orthorhombic Zr₃SiC (space group Cmcm)
functional: PET-OMAD-S (machine-learned potential)
formation energy: -0.89 eV/atom

CdZnSi2As4 (space group I-4)
functional: SCAN
remark: doubtful: it includes the strain energy of another functional's geometry
formation energy: -0.19 eV/atom

cubic GaIr₇ (space group Fm3̄m)
functional: DFT-LDA
formation energy: -0.07 eV/atom

tetragonal Cu₄Zr₆ScY (space group I4mm)
functional: BLYP
remark: doubtful: it includes the strain energy of another functional's geometry
formation energy: -0.13 eV/atom

Ta3Nb2Au (space group Cmmm)
functional: MS-PBEl
remark: doubtful: it includes the strain energy of another functional's geometry
formation energy: -0.09 eV/atom

orthorhombic Ni₅Co₃Nb₄ (space group Amm2)
functional: r2SCAN meta-GGA
remark: doubtful: it includes the strain energy of another functional's geometry
formation energy: -0.12 eV/atom

gamma-TaNO
functional: optB88-vdW
remark: doubtful: it includes the strain energy of another functional's geometry
formation energy: -2.27 eV/atom

monoclinic CuZnRh₂Ti₂ (space group C2/m)
functional: PET-OMat-S (machine-learned potential)
formation energy: -0.52 eV/atom

Sc2AsSb (space group P4/mmm)
functional: HSE06 hybrid DFT
remark: doubtful: it includes the strain energy of another functional's geometry
formation energy: -1.31 eV/atom

cubic CmO₂ (space group Fm3̄m)
functional: r2SCAN meta-GGA
remark: doubtful: it includes the strain energy of another functional's geometry
formation energy: -3.15 eV/atom

tetragonal Ta₄Hf₄Te₃Se (space group I4mm)
functional: r2SCAN-L
remark: doubtful: it includes the strain energy of another functional's geometry
formation energy: -0.55 eV/atom

monoclinic W₂S₃Te (space group C2/m), 2D sheet, 1 layer
functional: PET-MAD-S 1.6+D3(BJ) (machine-learned potential)
formation energy: -0.67 eV/atom